PBEsol gives orthorhombic Al5N2P2As in No. 44 (remark: without LO-TO splitting) a highest zone-center phonon frequency of 601 cm⁻¹.
HISS gives hexagonal BiAg2Ni3 in No. 187 (on the lattice of Ni3In2Bi) (remark: without LO-TO splitting) a highest zone-center phonon frequency of 226 cm⁻¹.